Calculated properties

1. platinum (Pt) in Fm-3m, cubic, scandium replacing platinum at the 60-degree (1/2)⟨110⟩ dislocation, Burgers vector 1/2⟨110⟩, line along ⟨110⟩, glide plane (111), one defect per 8.3 Å of line: GGA-PBEsol nearest-neighbor distance of Sc at the dislocation core 2.69 angstrom, net charge of Sc at the dislocation core from Löwdin population analysis 0.32 e, separation between the most favourable binding site and the centre of the dislocation core 4.6 angstrom, percentage excess in Voronoi volume at its preferred site in the pristine core 5.8 %